Simulation summary

r2SCAN predicts that substitutional Ir on the Pd site (IrPd) in sodium palladium carbide Na2PdC2 in P-3m1, No. 164 (1 out of 6) (remark: doubtful) has a total spin moment per cell of 0.999 μ_B and a maximum local spin moment of 0.604 μ_B.